Task: estimate the r2SCAN result for Hf2InB in P63/mmc.
Answer: volume per atom 19.0 A^3/atom

Q: What does r²SCAN+rVV10 give for a tetragonal LaOF(100)/triclinic HfZrO4(101) [baddeleyite (-101)] stack?
A: The work of separation is 1.51 J/m^2, the closest atomic contact across the interface is 2.02 angstrom and the interfacial dipole shift is -2.04 eV.